First-principles data

crystal; symmetry; system; method; calculated maximum bandgap in the neighbourhood of the Fermi energy [eV]; calculated highest occupied to lowest unoccupied eigenvalue gap [eV]
ordered Ba0.75Ca0.25Se; Cmmm; I_Se (next to 5 Ba and 1 Ca), 1 out of 16; r²SCAN+rVV10; 2.246; 0.000